{"formula": "4H-silicon carbide", "case": "As-Mg pair (AsSi–MgSi), 4H polytype, charge +1, spin 1, on the hexagonal site of Si and the quasi-cubic site of Si, about Cs symmetry, nucleus: C with 3 Si at 1.84 to 1.85 Å and 1 Mg at 2.11 Å, 3.49 Å from the atom with the most spin, mean of 2 alike", "xc": "HSE06", "isotropic ¹³C hyperfine coupling a [MHz]": 17.0, "axial ¹³C hyperfine coupling b (A∥ = a + 2b) [MHz]": 17.5, "net spin on the atom (in its Voronoi cell) [electrons]": 0.371, "net s spin on the atom (in its PAW sphere) [electrons]": 0.011, "net p spin on the atom (in its PAW sphere) [electrons]": 0.206}